Calculated properties

K2ScTlI6 (R3) was studied in r²SCAN, where its calculated smallest direct gap equals 2.635 eV.

Tl5Br4I (#12) (-1.5% isotropic strain within the (001) plane) was studied in r²SCAN, where its longest distance from Tl to its first shell of neighbours equals 3.485 Å and its strain normal to the (001) plane equals 1.859 %.

Within rev-vdW-DF2, Ge3S2Te4 (P3m1) (+0.5% biaxial strain in the (0001) plane) is found to have a calculated band gap of 0.00 eV.

the cobalt palladium germanide Co3Pd2Ge3 (#156) was studied in r2SCAN+rVV10 (remark: doubtful), where its volume equals 13.5 Å³ per atom.

Within LDA, IrNi5 (P-62m) (-1.5% biaxial strain in the (0001) plane) is found to have a density of states within about 0.2 eV of the Fermi level of 1.699 states/eV per atom, a spin polarisation near the Fermi level of -33.33 %, a largest spin moment on one atom of 0.634 μB, a magnetocrystalline anisotropy (positive for an easy axis) of 0.383 meV/atom, a magnetocrystalline anisotropy per volume (positive for an easy axis) of 5.801 MJ/m³ and an orbital moment of the most magnetic element of 0.050 μB.

Within r²SCAN, the lithium barium chromium oxide Li2BaCrO4 (#121) is found to have a bulk modulus of 84 GPa.

the barium strontium lead oxide Ba3Sr2PbO6 (#5) was studied in r²SCAN, where its energy of formation equals -2.60 eV per atom.

Within MACE-MPA-0 (machine-learned potential), SrBiSbB2O7 (#146) is found to have an energy of formation of -2.20 eV per atom.

ZrNiGa (P-62m) was studied in MACE-MPA-0 (machine-learned potential), where its energy of formation equals -0.66 eV per atom.

intermetallic ZrSc2Ti3Sn3 (#38) was studied in GGA-PBEsol, where its bulk modulus equals 101 GPa.

Within SOGGA, intermetallic YHfPt2 (#123) is found to have a lowest optical phonon at the zone centre (negative if imaginary) of 73.94 cm⁻¹.

the palladium copper silicide PdCu2Si (#38) was studied in PET-OMat-S (machine-learned potential), where its elastic Debye temperature equals 340.4 K.

C4H4I2HgN2 (#15) was studied in rVV10, where its lattice constant a equals 10.61 Å, its lattice constant b equals 13.78 Å, its lattice constant c equals 7.814 Å, its density equals 4.085 g/cm³, its mean distance to the nearest neighbour equals 1.515 Å and its β of the conventional cell equals 130.5 °.

intermetallic Pd8AgAu (#10) was studied in MGGAC, where its density of states within about 0.2 eV of the Fermi level equals 1.591 states/eV per atom.

Within r²SCAN, the scandium copper oxide ScCu7O12 (#204) (-1.5% isotropic strain within the (110) plane) is found to have a density of states within about 0.4 eV of the Fermi level of 0.361 states/eV per atom, an energy relative to the unstrained cell of 4.502 meV/atom and a mean in-plane stress, positive in tension of -5.024 GPa.

Within LDA, C16H11IO (P1) is found to have a calculated band gap of 2.02 eV.

the copper tantalum antimonide CuTa2Sb3 (#115) was studied in r²SCAN, where its density of states within about 0.2 eV of the Fermi level equals 0.536 states/eV per atom.

Within vdW-DF-C09, the iridium copper nitride Ir3CuN (#221) is found to have a bulk modulus of 283 GPa.

the tantalum tungsten titanium carbide Ta3WTi2C6 (#164) (uniaxially strained by +1% along [11-20]) was studied in optB88-vdW, where its density of states within about 0.4 eV of the Fermi level equals 0.336 states/eV per atom.

Within HSE, NaAlS2 (R3m) is found to have an energy of formation of -1.20 eV per atom.

Within GGA-PBEsol, the magnesium gold indium sulfide Mg2AuInS4 (#25) (remark: doubtful) is found to have an energy relative to the I-42m order of 43.14 meV/atom.

Within r²SCAN, the zirconium titanium molybdenum nitride ZrTi2MoN4 (#160) (-0.5% isotropic strain within the (0001) plane) is found to have a strain normal to the (0001) plane of 0.473 %.

Within MACE-MPA-0 (machine-learned potential), intermetallic Ta3FePt (#67) is found to have a shear modulus (Hill average) of 70.26 GPa, a Young's modulus (Hill average) of 189.6 GPa, a Poisson's ratio (Hill average) of 0.349, a longitudinal speed of sound in a polycrystal of 4.332 km/s, a transverse speed of sound in a polycrystal of 2.084 km/s and an elastic Debye temperature of 275.1 K.

Within LDA, the iridium cobalt nickel silicide IrCoNiSi6 (#44) is found to have a calculated band gap of 0.00 eV.